Calculated properties

| Compound | System | Method | Remark | Arrhenius activation energy of the reaction from the adsorbed state (250 °C) [eV] | Log10 of the rate constant of the reaction from the adsorbed state in s⁻¹ (250 °C) | Log10 of the reverse rate constant in s⁻¹ (250 °C) | Log10 of the reaction probability per collision (250 °C) |
|---|---|---|---|---|---|---|---|
| non-crystalline SiO$_{2}$ with 4.1 surface OH groups per square nanometer | reaction O-H* + Hf(OiPr)4 → O-Hf(OiPr)3* + iPrOH (Hf(OiPr)4 = tetraisopropoxohafnium) at a full inhibitor layer of acetic acid (bound by AcOH + OH* → C2H3O2* + H2O; 3.4 per nm²), less one molecule per cell,, 1.45 nm² cell, gas at 10 Pa | transition-state theory on HSE06-D3(BJ)//r2SCAN+rVV10 | not checked against measurements; an unconfirmed saddle; one patch of a glass that a learned potential made; the slab has a lower form; with estimated vibrations | 0.57 | 7.6 | 6.0 | 0.0 |